cubic AuBa [Pm-3m, cubic]
functional: linear response in PBEsol
electron-phonon coupling constant: 0.53